| formula | system | theory | remark | initial-state In 1s binding-energy shift (relative to its element's mean in the defect-free film) [eV] | initial-state In 1s binding-energy shift (relative to the same atom without the defect) [eV] |
|---|---|---|---|---|---|
| amorphous InGaZnO4 with a low mass density of 5.24 g cm⁻³ | In atom (bonded to 5 O; 3.12 Å from the defect) at an O vacancy (charge +2; the missing O was bonded to 2 In and 2 Zn; nearest metals Zn at 2.3 Å, Zn at 3.1 Å, In at 3.1 Å and In at 3.2 Å) | r2SCAN | not checked against measurements; a learned potential made the glass; without the cell's charged background, about 0.2 eV higher per unit of positive charge; with the core hole its sign may differ | 0.73 | -0.38 |